Simulation summary

When Y2MgAg3 (space group P-3m1) is calculated with r2SCAN meta-GGA, the L* is 77, the color coordinate a* is 3, the b* is 18 and the CIELAB chroma C* is 18. When ScTe3 (space group Cmcm) is calculated with r2SCAN+rVV10, the elastic stiffness constant C11 is 102 GPa, the elastic stiffness constant C12 is 11.9 GPa, the elastic stiffness constant C13 is 79.9 GPa, the elastic stiffness constant C22 is 61.1 GPa, the elastic stiffness constant C23 is 10.5 GPa and the elastic stiffness constant C33 is 107 GPa. We ran r2SCAN meta-GGA on KCoNpS3 (space group P2_1/m) and found that its volume per atom is 25.2 Å3/atom. When MnPd6As (space group P4/mmm) is calculated with r2SCAN meta-GGA (remark: metallic, and in good metals electrons carry most of the heat), the Pugh's ductility index (B/G) is 3.80, the longitudinal sound velocity is 4.60 km s⁻¹, the shear sound velocity is 2.03 km s⁻¹, the average sound speed v_avg is 2.29 km s⁻¹, the Debye temperature is 277 K and the κph,min is 0.79 W m⁻¹ K⁻¹. When Ag4F3 (space group Amm2) is calculated with r2SCAN meta-GGA, the Ag 4d PDOS per atom integrated over occupied states is 9.8, the occupied Ag 4d band center relative to the Fermi level is -3.09 eV, the F 2p PDOS per atom integrated over occupied states is 5.7 and the occupied F 2p band center relative to the Fermi level is -4.24 eV. When SrZn2Ga2 (space group I4/mmm) is calculated with r2SCAN meta-GGA, the wavelength of the dip in reflectivity is 420 nm and the reflectivity at the dip wavelength is 49 %. We ran r2SCAN+rVV10 on C6H4ClIO (space group P2_1/c) and found that its average Bader charge of C is 0.06 e, its average Bader charge of H is 0.23 e, its average Bader charge of O is -1.23 e, its average Bader charge of I is 0.18 e and its average Bader charge of Cl is -0.23 e. We ran r2SCAN meta-GGA on LaPt2Al2 (space group I4/mmm) and found that its ε″ (interband, 3 eV) is 9.3 and its ε″ (interband, 5 eV) is 6.7. When Na3LaAc2Te6 (space group C2/m) is calculated with HSE06 hybrid DFT, the computed smallest direct gap is 2.30 eV, the computed E_gap with SO coupling is 1.91 eV and the computed lowest direct bandgap including spin-orbit interaction is 2.07 eV. When La3Co3Sb (space group P21/m) is calculated with r2SCAN meta-GGA, the computed E_gap with SO coupling is 0.00 eV. We ran r2SCAN+rVV10 on RbPu2Cl7 (space group Cmmm) and found that its volume per atom is 32.2 Å3/atom. When KTaOI4 (space group C2) is calculated with r2SCAN+rVV10, the me* at 8° from c is 0.58 mₑ, the electron eff. mass (8° off the (100) normal) is 4.4 mₑ and the electron effective mass along b is 4.7 mₑ.